Calculated properties

a Zn vacancy with added H near the interface of amorphous Al2O3 on ZnO(11-20), 2.3 Å into the ZnO from interface 1
functional: HSE06
remark: one site in one model; not checked against measurements
energy released on binding a free H atom, with the defect in charge state +1 both before and after: 4.71 eV
energy released on binding a free H atom, with the defect in charge state 0 both before and after: 5.39 eV
energy released on binding a free H atom, with the defect in charge state -1 both before and after: 5.19 eV
E_bind(H) (isolated-atom reference, exothermic positive, EF at midgap of ZnO): 5.19 eV
H binding energy Eb (free-atom reference, positive if bound, EF at the ZnO CBM): 4.02 eV

isolated Sn adatom at the B-type step (triangular microfacet) on Ru(0001)
functional: PBEsol
remark: the same calculation in r2SCAN+rVV10 missed its lab check on barriers
Ed on the upper terrace (hop mechanism): 0.128 eV
edge-diffusion activation barrier at the lower step edge (hop mechanism): 0.391 eV
barrier for adatom descent by rolling over the step edge, from the upper-edge site: 0.568 eV
EES (hopping), descent saddle relative to terrace saddle: 0.556 eV
exchange barrier for interlayer transport down the step, measured from the upper-edge site: 0.867 eV
ES barrier for descent by exchange, E_saddle(step) − E_saddle(terrace): 0.855 eV

the aqueous cleavage of the Si-O bond of Si(OH)3-OH by acid hydrolysis with H3O⁺, 1 further explicit water, etchant at 1 mol/L, associative path
functional: DLPNO-CCSD(T)/CBS//B3LYP-D4 plus ωB97M-V/SMD solvation
remark: this method missed its lab check; with so few waters the barrier may be far off
ΔG‡ at 25 °C (maximum rise in G from the reactants or any prior minimum): 58.6 kJ/mol
log₁₀(k_TST/s⁻¹) per bond (25 °C, [etchant] = 1 M): 2.5

amorphous multicomponent oxide with In, Ga and Zn cations in a mole ratio of 2:1:2, O atom (bonded to 3 In and 1 Zn at 2.02 to 2.24 Å), defect-free, melt-quenched sample 6
functional: HSE06 on r²SCAN geometries
remark: such values missed their lab check; a learned potential made the glass
electric quadrupole coupling constant C_Q of the O-17 nucleus: 2.60 MHz